DFT results

Within transition-state theory on HSE06-D3(BJ)//r²SCAN+rVV10 with a ωB97M-V cluster correction, the etch step (*O)3Si(CH3) + HF(g) + H2O(g) → (*O)3SiF + CH4(g) + H2O(g) (HF replacing CH3, with H2O as the proton's relay) on OH-terminated SiO2(101) (α-cristobalite, single silanols, 4.9 OH nm⁻²) (1.63 nm² cell) (remark: r2SCAN+rVV10 missed its lab check on barriers; a higher saddle may lie on the way; a lower path may exist; other bonds change too) is found to have a decadic logarithm of the barrier-crossing rate constant in s⁻¹ from the adsorbed state at 25 °C of -25.1, a decadic logarithm of the barrier-crossing rate constant in s⁻¹ from the adsorbed state at 250 °C of -9.3 and a decadic logarithm of the barrier-crossing rate constant in s⁻¹ from the adsorbed state at 600 °C of -1.0.

The reaction GeH3SiH3(g) → GeH3* + SiH3* (dissociative adsorption) at the two atoms of one dimer (bare Si and bare Si) on silicon (001)-2x1 passivated with chlorine except at the sites involved (2.36 nm² cell) was studied in transition-state theory on HSE06-D3(BJ)//r²SCAN+rVV10 (remark: r2SCAN+rVV10 missed its lab check on barriers; a lower path may exist), where its decadic logarithm of the unimolecular rate constant (s⁻¹) for reaction of the adsorbed complex at 800 °C equals 8.8 and its decadic logarithm of the unimolecular rate constant (s⁻¹) for reaction of the adsorbed complex at 1000 °C equals 9.4.

Within transition-state theory on HSE06-D3(BJ)//r²SCAN+rVV10, the reaction InCl3(g) → InCl2* + Cl* (dissociative adsorption; InCl2 goes to the Ge rest atom and Cl to the Ge adatom) at an adatom and the nearest rest atom (bare Ge and bare Ge) on clean Ge(111) 2×2 surface with Ge adatoms (1.66 nm² cell) (remark: r2SCAN+rVV10 missed its lab check on barriers; the saddle may be that of another motion) is found to have a log k (base 10, s⁻¹) referenced to the adsorbed state, T = 300 °C of 9.6, a log k (base 10, s⁻¹) referenced to the adsorbed state, T = 400 °C of 10.0 and a log k (base 10, s⁻¹) referenced to the adsorbed state, T = 500 °C of 10.3.